Within r2SCAN+rVV10, the (100) orthorhombic cesium lead bromide surface (remark: perhaps lowered by a distortion) is found to have a specific surface energy of 0.22 J m-2. In the lab, FeGe (B20, P213) shows a saturation moment per atom of 0.5 μB (bulk, field-saturated helimagnet). tetragonal FeGe (iron germanide) [P4/mmm] was studied in r²SCAN, where its magnetization M equals 0.00 μB per atom. K6Cu3MnTa2Se4S8 [Fddd] was studied in r²SCAN, where its modulus of elasticity in shear equals 11 GPa and its Young's modulus E equals 27 GPa. orthorhombic Mn$_2$ThU$_7$N$_{16}$ [Amm2] was studied in r²SCAN, where its theoretical density equals 11.53 g/cm³, its decomposition energy (negative if stable) equals 40 meV per atom and its cohesive energy (E$_{coh}$) equals 6.36 eV per atom.